Simulation summary

BaZnSnS₄ (Fdd2, #43) / r²SCAN and r²SCAN+rVV10 (remark: signs depend on the cell's orientation) / ions' part of the Pockels coefficient (r42) -0.68 pm/V / ions' part of the Pockels coefficient (r23) 0.15 pm/V / ions' part of the Pockels coefficient (r33) 0.11 pm/V / ions' part of the Pockels coefficient (r13) 0.10 pm/V / ions' part of the Pockels coefficient (r51) 0.14 pm/V
MgCdTeSe (Cc, #9) / r²SCAN and r²SCAN+rVV10 (remark: signs depend on the cell's orientation) / ions' part of the Pockels coefficient (r23) 0.64 pm/V / ions' part of the Pockels coefficient (r13) -0.62 pm/V / ions' part of the Pockels coefficient (r42) 0.37 pm/V / ions' part of the Pockels coefficient (r51) -0.35 pm/V / ions' part of the Pockels coefficient (r53) 0.14 pm/V / ions' part of the Pockels coefficient (r11) 0.08 pm/V
Y₂TeO₆ (P2₁2₁2₁, #19) / r²SCAN (remark: signs depend on the cell's orientation) / ions' part of the Pockels coefficient (r63) 0.55 pm/V / ions' part of the Pockels coefficient (r52) 0.42 pm/V / ions' part of the Pockels coefficient (r41) 0.19 pm/V
Ca2TaWN5 (Cmc21) / r²SCAN (remark: signs depend on the cell's orientation) / ions' part of the Pockels coefficient (r33) -2.26 pm/V / ions' part of the Pockels coefficient (r51) 1.61 pm/V / ions' part of the Pockels coefficient (r23) -3.02 pm/V / ions' part of the Pockels coefficient (r42) 1.02 pm/V / ions' part of the Pockels coefficient (r13) -1.68 pm/V